DFT results

* Ni₂Si (Pnma, orthorhombic), vacancy-assisted Y migration, substitutional on the Ni site, paired with a Ni vacancy, b < a < c setting: r2SCAN QTAIM (Bader) net atomic charge of Y at the saddle point 1.51 e, magnetic moment of Y at the transition state 0 μ_B, relaxation volume at the saddle point 17.5 Å3, d_min(Y-Ni) at the TS 2.60 angstrom, d_min(Y-Si) at the TS 2.68 angstrom
* Y atom occupying an Ta site in amorphous Ta₅₀Si₂₀N₃₀, avg. over sites: r2SCAN (remark: a learned potential made the glass) Bader effective charge of Y, positive for electron loss 1.57 e, atoms-in-molecules (AIM) volume of Y 13.2 Å3, magnetic moment per Y atom 0 μ_B, NN distance around Y 2.28 angstrom
* extra Y atom in porous OSG (SiCOH) with CH3:Si = 2:3, charge state +1, averaged over the lowest-energy site in each cell: r2SCAN (remark: the glass is a bond-switching model) Bader effective charge of Y, positive for electron loss 2.28 e, total magnetisation 0.0 μ_B
* Y atom occupying an Zr site in amorphous ZrB₂, avg. over sites: r2SCAN (remark: a learned potential made the glass) Bader effective charge of Y, positive for electron loss 1.56 e, atoms-in-molecules (AIM) volume of Y 13.6 Å3, magnetic moment per Y atom 0 μ_B, NN distance around Y 2.51 angstrom
* Y atom occupying an Ta site in amorphous TaB₂, avg. over sites: r2SCAN (remark: a learned potential made the glass) Bader effective charge of Y, positive for electron loss 1.56 e, atoms-in-molecules (AIM) volume of Y 12.1 Å3, magnetic moment per Y atom 0 μ_B, NN distance around Y 2.38 angstrom
* an extra Y atom in amorphous Si2N2O, charge +3, mean over cells' lowest sites: r2SCAN (remark: a learned potential made the glass; the guest binds to a flaw of the glass in some cells) Bader effective charge of Y, positive for electron loss 2.26 e, total magnetisation 0.0 μ_B
* monoclinic ZrO₂, complex formed by an Y atom occupying a Zr lattice site and a Ga atom occupying a Zr lattice site (YZr–GaZr), charge -2, atom: Y with 7 O at 2.17 to 2.41 Å, part of the defect: r2SCAN net Bader charge on Y in the ground state 2.23 e
* baddeleyite-type HfO₂, complex formed by an Y atom occupying a Hf lattice site and a Nb atom occupying a Hf lattice site (YHf–NbHf), charge 0, atom: Y with 7 O at 2.15 to 2.33 Å, part of the defect: r2SCAN net Bader charge on Y in the ground state 2.23 e
* Ta₄N₃ (I4/mmm, tetragonal), Y atom occupying a Ta lattice site (YTa), B1-derived structure with ordered vacancies, energetically preferred inequivalent site: r2SCAN QTAIM atomic charge q(Y) 1.68 e, μ(Y) 0 μ_B, Ω_rel 6.3 Å3, nearest Y–N separation 2.28 angstrom
* Y atom occupying an Ru site in amorphous Ru₃₇Ta₃₇N₂₆, avg. over sites: r2SCAN (remark: a learned potential made the glass) Bader effective charge of Y, positive for electron loss 1.48 e, atoms-in-molecules (AIM) volume of Y 13.1 Å3, magnetic moment per Y atom 0 μ_B, NN distance around Y 2.50 angstrom